Computed values

Q: What does r²SCAN+rVV10 give for a Ni(001) coating on NaCl(001)?
A: The interface distance d_int is 2.57 Å.